perovskite CaTiO3 with 6 Sn for Ti in 8 formula units, one quasi-random cell, stress-free / r²SCAN+rVV10 (remark: not checked against measurements) / energy relative to 0.25 perovskite CaTiO3 + 0.75 perovskite CaSnO3 31.0 meV per formula unit